Simulation summary

DFT (PBE) run on Sc4Pd3Sb4 in P-43m finished: net moment = 0.00 μB per atom
DFT (PBE) run on Zn2SiS4 in Pc finished: volume = 20.9 Å³ per atom